C at the coincidence interface of Mo(110) with N-terminated TiN(111), most stable interstitial site, one solute atom per 0.98 nm², matched at 14:13 surface cells, rotated by 0.8°, TiN strained by 0.2% and -2.7% by r²SCAN (remark: not checked against measurements; an idealized interface, with no sites tried inside the TiN) → energy of the segregated solute minus that of the solute on an interstitial site in bulk Mo -1.72 eV